[M06] monoclinic WBi2O6 [C2/m, #12]: calculated Eg^dir = 3.907 eV
[SOGGA11] triclinic C18H18Cl2N2O2 [P-1, #2]: calculated Eg^dir = 3.262 eV
[hybrid DFT (HSE06)] trigonal Mo2SSe2Te [P3m1, #156]: calculated Eg^dir = 1.036 eV
[HSE06+D3(BJ)] monoclinic InSeF [C2/m, #12]: calculated Eg^dir = 2.268 eV, hole effective mass (harmonic mean over directions) = 0.665 m0
[HLE17] orthorhombic GeH3Cl [Cmc2_1, #36], +2% biaxial strain in the (001) plane, other dimensions held: calculated Eg^dir = 6.098 eV
[PBEsol+D3(BJ)] KLiTlP [R3m]: calculated Eg^dir = 1.072 eV
[hybrid DFT (HSE06)] tetragonal Cu2BaO2 [I4_1/amd, #141], +2% uniaxial strain along [100]: calculated Eg^dir = 2.591 eV
[AM05] chalcopyrite CuBSe2: calculated Eg^dir = 1.402 eV